DFT results

## (001)-oriented CrSI surface (Pmmn)
r2SCAN+rVV10 results
ionization energy: 5.86 eV

## (110)-oriented chalcopyrite LISe surface
r2SCAN+rVV10 results
ionization energy: 6.22 eV

## InAl2N3 (Cmc21), (010) surface
r²SCAN results
ionization energy: 5.54 eV

## (102)-oriented Cd4Se3S surface (I-42m)
r2SCAN+rVV10 results
ionization energy: 6.01 eV

## LaAgZnAs2 (P2/m), (111) surface
r2SCAN+rVV10 results
ionization energy: 4.02 eV

## (111)-oriented beta-magnesium silicide surface
r2SCAN+rVV10 results
ionization energy: 3.39 eV

## (001)-oriented Ag2HgSnTe4 surface (I-42m)
r2SCAN+rVV10 results
ionization energy: 5.13 eV

## (100)-oriented As2SeS2 surface (P2_1/c)
r2SCAN+rVV10 results
ionization energy: 5.73 eV

## (10-14)-oriented Mg2SeS surface (R-3m)
r²SCAN results
ionization energy: 5.32 eV

## InGaAsP (I212121), (102) surface
r2SCAN+rVV10 results
ionization energy: 5.31 eV

## (30-1)-oriented Er3ScS6 surface (P2_1/m)
r2SCAN+rVV10 results
remark: 4f levels left out
ionization energy: 6.28 eV

## LiGaS2 (Pna21), (010) surface
r²SCAN results
ionization energy: 6.62 eV